a-InGaZnO (In:Ga:Zn = 5:1:6), H atom (of a hydroxyl; nearest O at 1.020 and 1.52 Å; its O has Zn at 2.05 Å (which has 4 O), In at 2.18 Å (6 O), In at 2.22 Å (5 O)) at interstitial H (charge +1; as a hydroxyl; nearest metals Zn at 2.2 Å, In at 2.5 Å, Zn at 2.5 Å, In at 2.5 Å and In at 2.6 Å); LAK on r2SCAN geometries (remark: such values missed their lab check, which had only other elements; a learned potential made the glass); NQCC C_Q for ²H: 0.136 MHz; EFG tensor asymmetry: 0.08
amorphous In-Ga-O with In:Ga = 1:5, H atom (of a hydroxyl; nearest O at 0.973 and 1.90 Å; its O has Ga at 2.02 Å (which has 5 O), Ga at 2.03 Å (5 O)) at interstitial H (charge -1; as a hydroxyl; nearest metals Ga at 2.3 Å, Ga at 2.5 Å, Ga at 2.6 Å, Ga at 2.7 Å and Ga at 2.9 Å); DFT-r2SCAN (remark: such values missed their lab check, which had only other elements; a learned potential made the glass; metals trap two of the electrons, and in HSE06 such forms are almost never as stable as charge +1; includes a lasting rearrangement of the glass); NQCC C_Q for ²H: 0.268 MHz; EFG tensor asymmetry: 0.05
a-InGaZnO (In:Ga:Zn = 2:1:1), H atom (neighbours In at 1.92 Å (which has 5 O), Zn at 1.92 Å (4 O); nearest O at 2.45 and 2.80 Å) at an O vacancy holding one H (charge +1; as H on metal; the missing O was bonded to 3 In and 1 Zn; nearest metals In at 2.0 Å, Zn at 2.0 Å, In at 2.3 Å, In at 2.4 Å and Ga at 3.2 Å); DFT-r2SCAN (remark: such values missed their lab check, which had only other elements; a learned potential made the glass); NQCC C_Q for ²H: 0.043 MHz; EFG tensor asymmetry: 0.18
amorphous InGaZnO4 of low density (4.75 g/cm³), H atom (neighbours Zn at 1.58 Å (which has 3 O); nearest O at 2.53 and 3.04 Å; H at 1.54 Å) at two interstitial H from a split H2 (charge 0; as one H on metal and a hydroxyl; the metals nearest to either H are Zn at 1.6 Å, Ga at 2.5 Å, Zn at 2.5 Å, Ga at 3.2 Å and In at 3.7 Å); LAK on r2SCAN geometries (remark: such values missed their lab check, which had only other elements; a learned potential made the glass); NQCC C_Q for ²H: 0.064 MHz; EFG tensor asymmetry: 0.21